Simulation summary

1. tetragonal ordered Na₀.₅Li₀.₅Cl (space group P4/mmm): DFT (LDA) effective mass of electrons 0.41 m_0
2. hexagonal LuZn₃PAs₂ (space group P-6m2): DFT (LDA) effective mass of electrons 0.09 m_0
3. rhombohedral RbZn₂BO₃F₂ (space group R32): mBJ effective mass of electrons 0.71 m_0
4. 2H-SnS2 (space group P-3m1), +1.6% biaxial strain in the (0001) plane: PBE+D3(BJ) effective mass of electrons 0.39 m_0
5. GaAl3P3As (space group R3m), +2.4% uniaxial strain along [0001]: DFT (LDA) effective mass of electrons 0.33 m_0
6. trigonal ordered Ga₀.₅Al₀.₅P (space group P3m1), +1.5% uniaxial strain along [11-20]: PBE+D3 effective mass of electrons 0.41 m_0
7. orthorhombic ordered In₀.₄Al₀.₆P (space group Imm2): DFT-PBE effective mass of electrons 0.34 m_0
8. rock-salt MgS (space group Fm-3m): DFT-PBEsol effective mass of electrons 0.34 m_0